Computed values

Task: estimate the r2SCAN result for SnCdS2 [#123].
Answer: average DOS within approximately ±0.4 eV of the Fermi level 0.137 states/eV per atom